First-principles data

With rev-vdW-DF2, we obtain for Al/Ni-terminated NiAl(110) with adsorbed CH3N(C)CH2CH2N a minimum adsorbate–surface C–Ni distance of 1.89 Å, a minimum adsorbate–surface C–Al distance of 2.08 Å, a minimum adsorbate–surface N–Al distance of 1.89 Å, a minimum adsorbate–surface N–Ni distance of 2.04 Å, a length of the longest C-N bond within the adsorbed species of 1.46 Å and a r(C–C) within the adsorbate of 1.54 Å.
Calculations on CHNC adsorbed on the Ni(111) surface with rev-vdW-DF2 yield a minimum adsorbate–surface C–Ni distance of 1.85 Å, a minimum adsorbate–surface N–Ni distance of 2.13 Å, a length of the longest C-N bond within the adsorbed species of 1.39 Å and an internal C-H bond length of the adsorbate of 1.10 Å.